{"compound": "Ag2CuO(SeO3)", "space_group": "P-1", "method": "r2SCAN+rVV10", "volume per atom [Å^3/atom]": 13.3}
{"compound": "Co3Ni3C", "space_group": "P31m", "method": "GGA-PBEsol", "volume per atom [Å^3/atom]": 9.9}
{"compound": "Sc2V5Co6Sn2Sb5", "space_group": "I-4m2", "system": "(001) surface plane", "method": "r²SCAN", "vacuum work function [eV]": 3.04}
{"compound": "nickel phosphate", "space_group": "Cmce", "method": "the RPA on a reaction (on r2SCAN's orbitals, with some energies from r2SCAN+U)", "remark": "from its rivals", "average discharge voltage to a 1.5 V cutoff vs. Li metal (RPA) [V]": 2.94}
{"compound": "Y2CoVN4", "space_group": "P21/c", "method": "r²SCAN", "ρ [g/cc]": 5.90, "E_hull (compound itself excluded from the hull) [meV atom⁻¹]": 21, "E_coh per atom [eV/atom]": 5.91, "density of states at the Fermi level [per eV per atom]": 0.07}
{"compound": "SiTeSe", "space_group": "C2/c", "method": "r2SCAN+rVV10", "ρ [g/cc]": 4.35, "E_hull (compound itself excluded from the hull) [meV atom⁻¹]": 4, "E_coh per atom [eV/atom]": 3.63}
{"compound": "Mn2BiSb", "space_group": "Pnma", "system": "double counting: fixed, kelvin: 600", "method": "r2SCAN+DMFT at 600 K with a fixed double counting, paramagnetic", "charge gap of the paramagnetic DMFT solution [eV]": 0.0, "largest long-lived local moment along one axis in paramagnetic DMFT [μB]": 3.49, "largest instantaneous local magnetic moment along one axis from DMFT [μB]": 3.66}
{"compound": "Mo2B2O9", "space_group": "C2", "method": "r²SCAN", "bulk modulus [GPa]": 27}